Calculated properties

Within DFT-r2SCAN, an In atom (neighbours O at 2.16, 2.18, 2.18, 2.24, 2.24 and 2.26 Å; nearest metal Ga at 2.97 Å; 2.87 Å from the defect) at interstitial H (charge 0; as H on metal; nearest metals Zn at 1.8 Å, Zn at 2.4 Å, Ga at 2.4 Å, In at 2.5 Å and In at 2.9 Å) in amorphous InGaZnO4 (remark: a learned potential made the glass; this form is never the stable one in HSE06) is found to have a s-channel spin population in the atom's projector augmented-wave sphere of -0.001 electrons, a p-projected spin density integrated over the atomic PAW sphere of -0.002 electrons and a local d spin magnetization in the PAW sphere of -0.001 electrons.